in-diffusion of O at Si/Ti-terminated C54-TiSi2(131), axes a < b < c, the most weakly bound atom of an adsorbed layer of 9.5 O atoms/nm² (7 per cell), with the others left on the surface, from its most stable site on the surface to that up to 2.15 Å deep by BEEF-vdW + harmonic transition-state theory on rescaled rev-vdW-DF2 geometries and vibrations (remark: not checked against measurements) → log₁₀(k/s⁻¹) at 200 °C 2.8, log₁₀(k/s⁻¹) at 300 °C 4.6, log₁₀(k/s⁻¹) at 400 °C 5.8
outward diffusion of H at the Al/Ru-terminated RuAl(110) surface, the most weakly bound atom of an adsorbed layer of 10.5 H atoms/nm² (8 per cell), with the others left on the surface, from its most stable site 2.15 to 4.3 Å deep to that up to 2.15 Å deep, no tunneling by BEEF-vdW + harmonic transition-state theory on rescaled rev-vdW-DF2 geometries and vibrations (remark: not checked against measurements) → log₁₀(k/s⁻¹) at 200 °C 11.7, log₁₀(k/s⁻¹) at 300 °C 11.9, log₁₀(k/s⁻¹) at 400 °C 12.2